1. tetragonal B2 Mo1 O8 W1 (P-4), 1/1 superlattice: LDA DOS within ~0.4 eV of EF 0.367 states/eV per atom, spin polarisation of the electronic states near the Fermi level 27.30 %, max. atomic spin moment ms 1.155 μ_B
2. orthorhombic Au1 F2 (Immm): r²SCAN+D3(BJ) DOS within ~0.4 eV of EF 0.305 states/eV per atom
3. LaPt2Ga2 (P4/nmm): PBEsol DOS within ~0.4 eV of EF 0.658 states/eV per atom